Simulation summary

According to GGA-PBEsol, TiNbCAs (R3m) has a formation energy of -0.77 eV/atom. At the PET-OMat-S (machine-learned potential) level, MnWAl2 (P4/mmm) shows a formation energy of -0.06 eV/atom. At the GGA-PBE level, HfZrN2 (P-6m2) shows a formation energy of -1.80 eV/atom. According to MACE-MPA-0 (machine-learned potential), Zn2SnSiN4 (Pc) has a formation energy of -0.37 eV/atom. At the RPBE level, RbCuO (I4/mmm) (remark: doubtful: it includes the strain energy of another functional's geometry) shows a formation energy of -0.93 eV/atom. Experimentally, PbTiO3 (P4mm) has a formation enthalpy of -1195 kJ/mol (298 K). At the GGA-PBE level, lead titanium oxide (Amm2) shows a formation energy of -2.32 eV/atom. In the lab, ZrO2 (P21/c) shows a formation enthalpy of -1100.6 kJ/mol (monoclinic, 298 K). According to SevenNet-l3i5 (machine-learned potential), monoclinic zirconium oxide (P2_1/c) has a formation energy of -3.35 eV/atom. According to PBE+U, Na4Cr3CoO8 (P2/m) has a formation energy of -2.08 eV/atom. At the PBE+D3(BJ) level, InAl3As3Sb (Ima2) shows a formation energy of -0.26 eV/atom. At the GGA-PBEsol level, NaLiTaNbO6 (R3) shows a formation energy of -2.64 eV/atom. Experiment gives SiC (β, cubic, F-43m) a formation enthalpy of -65.3 kJ/mol (298 K). According to GGA-PBEsol, 2H-carborundum (started as wurtzite) has a formation energy of -0.27 eV/atom. According to WC, MgLiF3 (Pm-3m) has a formation energy of -3.20 eV/atom. According to r²SCAN, Cu2PtNi (Cmmm) (remark: doubtful: it includes the strain energy of another functional's geometry) has a formation energy of -0.03 eV/atom. At the GGA-PBE level, MoWO6 (P4/mmm) shows a formation energy of -2.01 eV/atom. At the GGA-PBE level, PbSi5N8 (Pm) (remark: doubtful: it includes the strain energy of another functional's geometry) shows a formation energy of -0.65 eV/atom. According to SevenNet-l3i5 (machine-learned potential), Hf3NbS8 (I-42m) has a formation energy of -1.16 eV/atom.